First-principles data

| Compound | Space group | Method | Remark | Mixing energy relative to Ge$_2$SiC and Sn$_2$SiC in the P3m1 structure [meV per atom] |
|---|---|---|---|---|
| monoclinic Sn$_2$Ge$_4$Si$_3$C$_3$ | #8 | PBEsol+D3 | doubtful: it includes the strain energy of another functional's geometry | 7.981 |